Calculated properties

[PBE] As2 Ni3 Sb1 Sc3 [P-62m, No. 189]: ρ_calc = 6.58 g/cm³, energy relative to competing phases = 59 meV per atom, crystal binding energy relative to isolated atoms = 4.84 eV atom⁻¹, density of states at the Fermi level = 0.29 per eV per atom
[r²SCAN] Mn5 N2 [I4/mmm, No. 139]: ρ_calc = 6.27 g/cm³, crystal binding energy relative to isolated atoms = 4.07 eV atom⁻¹, density of states at the Fermi level = 0.346 per eV per atom [observed: Mn5 N2 (phase not stated): density 6.21 g/cm³ (X-ray density)]